- V_O in a-In-Ga-Zn-O (In:Ga:Zn = 1:3:6): HISS (remark: a learned potential made the glass; not checked against measurements) standard deviation over samples of the long-range migration barrier from the deepest site (charge +2) 0.43 eV
- oxygen vacancy in low-density amorphous InGaZnO₄ (5.24 g/cm³): HISS (remark: a learned potential made the glass; not checked against measurements) standard deviation over samples of the long-range migration barrier from the deepest site (charge +2) 0.29 eV
- V_O in amorphous In-Ga-O (In:Ga = 1:5 at. ratio): DD-PBE0 (remark: a learned potential made the glass; not checked against measurements) standard deviation over samples of the long-range migration barrier from the deepest site (charge +2) 0.24 eV